Task: estimate the PBEsol result for LuReNiAl [F-43m] (+3.6% biaxial strain in the (001) plane, other dimensions held).
Answer: mean nearest-neighbour distance 2.781 Å, distance from aluminum to the closest atom in its first coordination shell 2.781 Å and maximum distance from Al to its first-shell neighbors 2.781 Å